compound & symmetry & method & result \\
\hline
NaAg₂BiBrCl₅ & P1 & evGW@r2SCAN & calculated bandgap energy 5.2 eV \\
NiSiP & F-43m & r2SCAN & enthalpy of formation -0.1 eV/atom \\